Calculated properties

At the r2SCAN+rVV10 level, a shorted capacitor of polar (Pca21) Hf0.5Zr0.5O2 (001) between W(110) electrodes (8 cation planes thick, ordered alloy, bcc W strained to fit the film, abrupt single-domain model, polarization counted from cubic fluorite, with Mo in place of the metal of the electrode's first plane at its top interface, polarized away from the top interface, at the interface that the polarization points toward) (remark: not checked against measurements) shows an areal density of contacts from the film's Hf to the electrode's W of 15.1 per nm², a shortest length of contacts from the film's Hf to the electrode's W of 2.85 Å and a mean length of contacts from the film's Hf to the electrode's W of 3.30 Å.